Formula, Case, Method, Remark, Result
vacuum-separated HfO2 (101) slab containing 8 cation planes and constructed from the non-centrosymmetric orthorhombic structure (space group Pca2_1), "polar axis c, with 5 H2O taken up on each face per 36 Å² cell", one-shot HSE06 on r²SCAN+rVV10 orbitals and geometries, this method missed its lab check; it may have no barrier to the lower form; some molecules are loosely bound and turn easily; sensitive to the arrangement of H; only metastable; the k-mesh can miss a band edge, "IP (bulk VBM, P⁺ surface) 6.64 eV; ionization energy from the bulk VBM at the negative polar surface 9.66 eV"
"substrate-free ZrO2 film 4 cation layers thick, cut parallel to the (111) plane of the cubic Fm-3m crystal", "bare, held to its symmetry", one-shot HSE06 on r²SCAN+rVV10 orbitals and geometries, this method missed its lab check; keeps its phase only while its symmetry is held; the k-mesh can miss a band edge, E_vac − E_VBM(bulk) averaged over both surfaces 7.86 eV
unsupported 5-cation-layer Hf0.5Zr0.5O2 (111) slab cleaved from the centrosymmetric orthorhombic Pbcn phase, "indexed on a 4.9 × 5.7 × 5.2 Å cell, Hf and Zr in alternate planes, at +3% biaxial strain, bare", r²SCAN+rVV10, not checked against measurements; it may have no barrier to the lower form; only metastable; the k-mesh can miss a band edge, ionization energy (IE) of the surface toward which the polarization points 6.78 eV; ionisation energy at the polarisation's negative face 6.87 eV; EA of the positively polarized surface 2.65 eV; Eea (negatively polarised face) 2.74 eV; calculated E_gap (counting any surface states) 4.13 eV